Calculated properties

| Crystal | Symmetry | Theory | Reflection dip wavelength λ_dip [nm] | Reflectivity at the dip [%] |
|---|---|---|---|---|
| Ag-Au-Zn compound AgAuZn2 | Fm-3m | r²SCAN | 530 | 48 |
| La2Rh4P3 | I-4m2 | r²SCAN | 570 | 43 |
| lithium magnesium germanide LiMgGe | Pmmn | r²SCAN | 580 | 41 |
| lithium praseodymium antimonide Li3PrSb2 | P-3m1 | r²SCAN | 520 | 36 |
| V-W-Cr compound V2WCr | F-43m | r²SCAN | 430 | 54 |
| lanthanum zinc germanide La5Zn4Ge | P4/mmm | r²SCAN | 720 | 57 |
| Mg-Ag-Au compound Mg7Ag2Au2 | Imm2 | r²SCAN | 610 | 69 |
| manganese iron fluoride Mn2FeF8 | I-42m | r2SCAN+U | 630 | 3 |
| Sm-Ga compound SmGa2 | P6/mmm | r²SCAN | 620 | 38 |
| YScB4 | P6/mmm | r²SCAN | 540 | 33 |
| Mn-Ni-Cu-In compound MnNiCuIn | F-43m | r²SCAN | 430 | 38 |
| lanthanum nickel antimonide LaNiSb2 | P4/nmm | r²SCAN | 430 | 38 |